Formula, Space group, Functional, net spin moment [Bohr magnetons per atom]
Na3Mn4F12, Im-3, r2SCAN+U, 1.00
NiPt(NH3)4(C2O4)2·4H2O, I222, r2SCAN+U+rVV10, 0.05
ZrCo4Si2, P42/mnm, r²SCAN, 0.83
Na2MnGe2Se6, I4/mcm, r2SCAN+rVV10, 0.00
BaLa3Al2, Pmc21, r²SCAN, 0.00
Rb4PaF10, C2/m, r²SCAN, 0.07
TiMn3Rh4, P4/mmm, r²SCAN, 0.00
NbCrRu, Amm2, r²SCAN, 0.00
RuNb4S8, P63/mmc, r²SCAN, 0.00
Li4Y3MnSe8, R-3m, r²SCAN, 0.25
Cs2Li2PuTe4, C2/m, r2SCAN+rVV10, 0.00
Ti3V3Sb2, R32, r²SCAN, 0.00